Computed values

Task: estimate the transition-state theory on HSE06-D3(BJ)//r2SCAN+rVV10 with a CCSD(T) cluster correction result for the reaction SiH2Cl2(g) → SiH2Cl* + Cl* (dissociative adsorption) at the two atoms of one dimer (bare Si and bare Si) on otherwise Cl-covered Si(001)-2×1 (2.36 nm² cell) (remark: r2SCAN+rVV10 missed its lab check on barriers).
Answer: log10 of the rate in s⁻¹ per unoccupied site for gas-phase reactant at 1 Torr crossing the barrier at 400 °C 3.7, log10 of the rate in s⁻¹ per unoccupied site for gas-phase reactant at 1 Torr crossing the barrier at 600 °C 3.2, log10 of the rate in s⁻¹ per unoccupied site for gas-phase reactant at 1 Torr crossing the barrier at 800 °C 2.9, log10 of the rate in s⁻¹ per unoccupied site for gas-phase reactant at 1 Torr crossing the barrier at 1000 °C 2.7, log₁₀ of the first-order rate constant for reaction from the adsorbed state, in s⁻¹, at 400 °C 10.6 and log₁₀ of the first-order rate constant for reaction from the adsorbed state, in s⁻¹, at 600 °C 11.0

Task: estimate the transition-state theory on r2SCAN+rVV10 result for the etch step (*Ge)(*Si)(*SiCl)GeCl + Cl2(g) → (*Si)(*SiCl)GeCl2 + *GeCl (Cl2 breaking the Ge-Ge back bond) on dimerized Si₀.₅Ge₀.₅(100)-(2×1) with all dimer atoms singly capped by chlorine (at the Ge that starts bonded to Cl at 2.16, Si at 2.40, Si at 2.47 and Ge at 2.44 Å, whose 2.44 Å bond breaks, 1.22 nm² cell) (remark: this method missed its lab check on barriers; a lower path may exist; one random arrangement of the alloy).
Answer: log10 of the forward rate per vacant site (s⁻¹) from the gas at a reactant partial pressure of 1 Torr and 25 °C -15.5, log10 of the forward rate per vacant site (s⁻¹) from the gas at a reactant partial pressure of 1 Torr and 250 °C -8.0, log10 of the forward rate per vacant site (s⁻¹) from the gas at a reactant partial pressure of 1 Torr and 600 °C -3.9, base-10 logarithm of the first-order rate constant in s⁻¹ for reaction of the adsorbed reactant at 25 °C -8.9 and base-10 logarithm of the first-order rate constant in s⁻¹ for reaction of the adsorbed reactant at 250 °C -0.3

Task: estimate the transition-state theory on RPBE//r2SCAN+rVV10 result for the ligand transfer F* + Al(CH3)3 → CH3* + AlF(CH3)2, which hands CH3 to a top Hf atom (originally bonded to 5 F and 1 O) on amorphous HfO2 with 6.7 F per nm² (1.19 nm² cell) (remark: r2SCAN+rVV10 missed its lab check on barriers; a higher saddle may lie on the way; a lower path may exist; one patch of a glass that a learned potential made; the products lie above the transition state; the surface is metastable, as it has a lower form).
Answer: base-10 logarithm of the forward rate per unoccupied site in s⁻¹, from the gas at 1 Torr, 150 °C -13.3, base-10 logarithm of the forward rate per unoccupied site in s⁻¹, from the gas at 1 Torr, 250 °C -11.1, base-10 logarithm of the forward rate per unoccupied site in s⁻¹, from the gas at 1 Torr, 350 °C -9.6, log10 of the first-order rate constant in s⁻¹ for reaction of the adsorbed reactant at 150 °C -2.3, log10 of the first-order rate constant in s⁻¹ for reaction of the adsorbed reactant at 250 °C 0.4 and log10 of the first-order rate constant in s⁻¹ for reaction of the adsorbed reactant at 350 °C 2.2

Task: estimate the transition-state theory on rev-vdW-DF2//r2SCAN+rVV10 result for the etch step (*O)2Si(OH)2 + HF(g) → (*O)SiF(OH)2 + *OH (HF breaking the Si-O back bond) on amorphous SiO₂ slab with an areal density of 4.1 OH per nm² (at a site where one Si atom starts bonded to O at 1.60, O at 1.63, O at 1.64, O at 1.64 Å, 1.45 nm² cell) (remark: r2SCAN+rVV10 missed its lab check on barriers; one patch of a glass that a learned potential made; one site of one small amorphous model; the surface is metastable, as it has a lower form).
Answer: base-10 logarithm of the forward rate per unoccupied site in s⁻¹, from the gas at 1 Torr, 25 °C -5.4, base-10 logarithm of the forward rate per unoccupied site in s⁻¹, from the gas at 1 Torr, 250 °C -2.0, base-10 logarithm of the forward rate per unoccupied site in s⁻¹, from the gas at 1 Torr, 600 °C -0.1, log10 of the first-order rate constant in s⁻¹ for reaction of the adsorbed reactant at 25 °C -4.6, log10 of the first-order rate constant in s⁻¹ for reaction of the adsorbed reactant at 250 °C 2.6 and log10 of the first-order rate constant in s⁻¹ for reaction of the adsorbed reactant at 600 °C 6.4

Task: estimate the transition-state theory on ωB97M-V//r2SCAN+rVV10 result for the reaction Si2H6(g) → SiH3* + SiH3* (dissociative adsorption) at the two atoms of one dimer (bare Si and bare Si) on otherwise H-terminated Si₀.₇₅Ge₀.₂₅(001)-(2×1), coherently strained to Si (−1.0% strain) (2.36 nm² cell) (remark: r2SCAN+rVV10 missed its lab check on barriers; one random arrangement of the alloy).
Answer: log10 of the rate in s⁻¹ per unoccupied site for gas-phase reactant at 1 Torr crossing the barrier at 400 °C 0.4, log10 of the rate in s⁻¹ per unoccupied site for gas-phase reactant at 1 Torr crossing the barrier at 600 °C 0.8, log10 of the rate in s⁻¹ per unoccupied site for gas-phase reactant at 1 Torr crossing the barrier at 800 °C 1.1, log10 of the rate in s⁻¹ per unoccupied site for gas-phase reactant at 1 Torr crossing the barrier at 1000 °C 1.4, log₁₀ of the first-order rate constant for reaction from the adsorbed state, in s⁻¹, at 400 °C 7.4 and log₁₀ of the first-order rate constant for reaction from the adsorbed state, in s⁻¹, at 600 °C 8.6

Task: estimate the transition-state theory on r2SCAN+rVV10 result for the reaction H(g) + Cl* → HCl(g) (abstraction by a radical) at a surface Si atom on 4H-SiC(112̄0) that is otherwise covered with H (a neighbouring C bears H, 1.07 nm² cell) (remark: this method missed its lab check on barriers).
Answer: log10 of the rate in s⁻¹ per unoccupied site for gas-phase reactant at 1 Torr crossing the barrier at 1100 °C 3.9, log10 of the rate in s⁻¹ per unoccupied site for gas-phase reactant at 1 Torr crossing the barrier at 1350 °C 4.2 and log10 of the rate in s⁻¹ per unoccupied site for gas-phase reactant at 1 Torr crossing the barrier at 1600 °C 4.4

Task: estimate the transition-state theory on HSE06-D3(BJ)//r2SCAN+rVV10 result for the reaction N-SiH2Cl* + H → N-SiHCl* + H2 (hydrogen abstraction by a radical; following N-H* + SiH2Cl2 → N-SiH2Cl* + HCl; the grafted Si is bonded to one NH of the surface) on β-Si₃N₄(0001) substrate with reactive-site densities of 6.0 NH₂/nm² and 6.0 NH/nm² (1.50 nm² cell) (remark: not checked against measurements).
Answer: log10 of the rate in s⁻¹ per unoccupied site for gas-phase reactant at 1 Torr crossing the barrier at 100 °C 5.4, log10 of the rate in s⁻¹ per unoccupied site for gas-phase reactant at 1 Torr crossing the barrier at 200 °C 5.5, log10 of the rate in s⁻¹ per unoccupied site for gas-phase reactant at 1 Torr crossing the barrier at 300 °C 5.5 and log10 of the rate in s⁻¹ per unoccupied site for gas-phase reactant at 1 Torr crossing the barrier at 400 °C 5.6

Q: What does transition-state theory on HSE06-D3(BJ)//r2SCAN+rVV10 with a ωB97M-V cluster correction give for the etch step (*Ge)3GeH + HBr(g) → (*Ge)3GeBr + H2(g) (HBr replacing H) on hydrogen-terminated germanium (111) with one Ge-H bond per top-layer atom (1.25 nm² cell) (remark: r2SCAN+rVV10 missed its lab check on barriers)?
A: The log10 of the forward rate per vacant site (s⁻¹) from the gas at a reactant partial pressure of 1 Torr and 25 °C is -14.2, the log10 of the forward rate per vacant site (s⁻¹) from the gas at a reactant partial pressure of 1 Torr and 250 °C is -6.5, the log10 of the forward rate per vacant site (s⁻¹) from the gas at a reactant partial pressure of 1 Torr and 600 °C is -2.3 and the base-10 logarithm of the first-order rate constant in s⁻¹ for reaction of the adsorbed reactant at 25 °C is -6.7.

Q: What does transition-state theory on r2SCAN+rVV10 give for the reaction Ge2H6(g) → GeH3* + GeH3* (dissociative adsorption; GeH3 goes to the Ga atom and GeH3 to the Si atom) at the two atoms of one dimer (bare Si and bare Ga) on Si(001)-(2×1):H surface, apart from the reacting sites (2.36 nm² cell) (remark: this method missed its lab check on barriers)?
A: The log10 of the rate in s⁻¹ per unoccupied site for gas-phase reactant at 1 Torr crossing the barrier at 400 °C is 0.9, the log10 of the rate in s⁻¹ per unoccupied site for gas-phase reactant at 1 Torr crossing the barrier at 600 °C is 1.2, the log10 of the rate in s⁻¹ per unoccupied site for gas-phase reactant at 1 Torr crossing the barrier at 800 °C is 1.5, the log10 of the rate in s⁻¹ per unoccupied site for gas-phase reactant at 1 Torr crossing the barrier at 1000 °C is 1.7, the log₁₀ of the first-order rate constant for reaction from the adsorbed state, in s⁻¹, at 400 °C is 8.2 and the log₁₀ of the first-order rate constant for reaction from the adsorbed state, in s⁻¹, at 600 °C is 9.3.

Q: What does transition-state theory on HSE06-D3(BJ)//r2SCAN+rVV10 give for the reaction AsH3(g) + H* → AsH2* + H2(g) (exchange with a surface group; the molecule's H atom bonds to the surface group's H atom, and the rest of the molecule stays on the surface) at a surface P atom on H-covered GaP(001)-2×2 (one H on each dimer, 1.18 nm² cell) (remark: not checked against measurements)?
A: The log10 of the rate in s⁻¹ per unoccupied site for gas-phase reactant at 1 Torr crossing the barrier at 400 °C is -5.3, the log10 of the rate in s⁻¹ per unoccupied site for gas-phase reactant at 1 Torr crossing the barrier at 550 °C is -3.9, the log10 of the rate in s⁻¹ per unoccupied site for gas-phase reactant at 1 Torr crossing the barrier at 700 °C is -2.8, the log₁₀ of the first-order rate constant for reaction from the adsorbed state, in s⁻¹, at 400 °C is 1.5, the log₁₀ of the first-order rate constant for reaction from the adsorbed state, in s⁻¹, at 550 °C is 3.4 and the log₁₀ of the first-order rate constant for reaction from the adsorbed state, in s⁻¹, at 700 °C is 4.7.

Q: What does transition-state theory on rev-vdW-DF2//r2SCAN+rVV10 give for the reaction NH3(g) + CH3* → NH2* + CH4(g) (exchange with a surface group; the molecule's H atom bonds to the surface group's C atom, and the rest of the molecule stays on the surface) at a surface Ga atom on otherwise H-covered GaN(0001), with one In atom in the nearest like top site that isn't bonded to the site (H on three top atoms in four, a neighbouring Ga bears H, 1.05 nm² cell) (remark: not checked against measurements)?
A: The log10 of the rate in s⁻¹ per unoccupied site for gas-phase reactant at 1 Torr crossing the barrier at 700 °C is 3.1, the log10 of the rate in s⁻¹ per unoccupied site for gas-phase reactant at 1 Torr crossing the barrier at 900 °C is 2.9, the log10 of the rate in s⁻¹ per unoccupied site for gas-phase reactant at 1 Torr crossing the barrier at 1100 °C is 2.8, the log₁₀ of the first-order rate constant for reaction from the adsorbed state, in s⁻¹, at 700 °C is 5.9, the log₁₀ of the first-order rate constant for reaction from the adsorbed state, in s⁻¹, at 900 °C is 7.1 and the log₁₀ of the first-order rate constant for reaction from the adsorbed state, in s⁻¹, at 1100 °C is 8.0.

Q: What does transition-state theory on HSE06-D3(BJ)//r2SCAN+rVV10 give for the reaction N-AlEt2* + H → N-AlEt(CH2CH2)* + H2 (hydrogen abstraction by a radical; following N-H* + AlEt3 → N-AlEt2* + C2H6; the grafted Al is bonded to one N and one NH2 of the surface) on AlN(10-10), with one NH2 on each top Al and one H on each top N (0.93 nm² cell) (remark: not checked against measurements)?
A: The log10 of the gas-surface reaction rate per available site (s⁻¹) at a reactant partial pressure of 1 Torr and 100 °C is 4.7, the log10 of the gas-surface reaction rate per available site (s⁻¹) at a reactant partial pressure of 1 Torr and 200 °C is 4.9, the log10 of the gas-surface reaction rate per available site (s⁻¹) at a reactant partial pressure of 1 Torr and 300 °C is 5.0 and the log10 of the gas-surface reaction rate per available site (s⁻¹) at a reactant partial pressure of 1 Torr and 400 °C is 5.1.

Q: What does transition-state theory on rev-vdW-DF2//r2SCAN+rVV10 give for the ligand transfer O* + SiF4 → O-SiF3* + F*, which hands F to a top Mo atom (originally bonded to 6 O) on clean (010)-oriented α-MoO₃ slab (1.29 nm² cell) (remark: not checked against measurements; a lower path may exist; the slab may be too thin)?
A: The base-10 logarithm of the forward rate per unoccupied site in s⁻¹, from the gas at 1 Torr, 150 °C is -12.9, the base-10 logarithm of the forward rate per unoccupied site in s⁻¹, from the gas at 1 Torr, 250 °C is -10.2, the base-10 logarithm of the forward rate per unoccupied site in s⁻¹, from the gas at 1 Torr, 350 °C is -8.4, the log10 of the first-order rate constant in s⁻¹ for reaction of the adsorbed reactant at 150 °C is -4.0 and the log10 of the first-order rate constant in s⁻¹ for reaction of the adsorbed reactant at 250 °C is -1.1.